First-principles data

- hydrogen interstitial in a-InGaZnO4, charge state -1, hydroxyl group, bonds O–Ga 1.96 Å, O–Zn 2.03 Å, O–In 2.48 Å, nearest H···O contact 1.8 Å: r2SCAN meta-GGA (remark: a learned potential made the glass; this method's wavenumbers just missed their lab check) ν_O-H (harmonic) 3346 cm⁻¹, oxygen–hydrogen bond length 0.983 angstrom, H Bader charge 0.59 e